DFT results

Q: What does rev-vdW-DF2 give for Mo(CH3C(CH2)(CH3)N)((CH3)3CN)(N(CH3)2)2 adsorbed on Mo(111)?
A: The d_min(Mo_ads-Mo_surf) is 2.69 Å, the shortest interfacial C–Mo bond, adsorbate C to surface Mo is 2.17 Å, the shortest interfacial N–Mo bond, adsorbate N to surface Mo is 2.10 Å, the shortest interfacial H–Mo bond, adsorbate H to surface Mo is 2.14 Å, the r_max(C–C), adsorbate-internal bonds is 1.56 Å and the max. Mo-N bond length (adsorbate) is 2.43 Å.